HSE06 gives H_i close to the Si(001)–SiO2 boundary (0.6 Å into the amorphous SiO2 from interface 1, bonded to 2 Si at charge +1, bonded to 1 Si at charge -1) (remark: one site in one model; a metastable level; its rebonding leaves an atom further out short of a bond; its depth differs with its charge; this method missed its lab check; includes rebonding) an unrelaxed charge transition level (0 → +1, initial-state geometry) with respect to the valence band top of Si of 0.00 eV, a structural relaxation energy after vertical charging, q = 0 to q = +1 of 0.93 eV and a mass-weighted displacement ΔQ between charge states +1 and 0 of 8.3 amu^½ Å.